Simulation summary

hybrid DFT (HSE06) run on MnNaF5 (space group No. 71) finished: magnetic moment per atom = 0.00 μ_B/atom
DFT (r2SCAN) run on Sc2NiIr5B (space group I4mm) finished: magnetic moment per atom = 0.09 μ_B/atom
r2SCAN+rVV10 run on Ge2Si7Cl (space group No. 166) finished: magnetic moment per atom = 0.00 μ_B/atom
r2SCAN+U run on CeK3F7 (space group No. 31) finished: magnetic moment per atom = 0.00 μ_B/atom